Ti4Ge3C (space group P-43m) was studied in LDA, where its energy of formation equals 0.25 eV per atom.